Simulation summary

We ran r2SCAN+rVV10 on Zn2InGaAs2Te2 [Pm] and found that its formation energy is -0.44 eV/atom.
When a neutral nitrogen-site vacancy (V_N) in MnThU3N8 [I4mm] (N-rich conditions) is calculated with r2SCAN, the formation energy is 0.04 eV.
When BaPbBiSbO6 [R3] is calculated with r2SCAN, the density is 8.07 g/cm³, the energy above competing phases is 35 meV/atom and the cohesive energy is 4.47 eV/atom.
When the (110) GaSi23 surface [Pm-3n] is calculated with r2SCAN (remark: perhaps lowered by a distortion), the surface energy is 1.12 J/m2.
When the (21-30) ordered Ge0.125Si0.875C surface [P3m1] is calculated with r2SCAN, the surface energy is 2.73 J/m2.
We ran PBEsol on Sc3GeSi4 [P-6] and found that its volume is 16.6 Å³/atom.
When Ca2NiCu2 [Cmcm] is calculated with r2SCAN, the formation energy is -0.04 eV/atom.
We ran PBEsol on Tl4Hf3O12 [P-1] and found that its volume is 13.1 Å³/atom.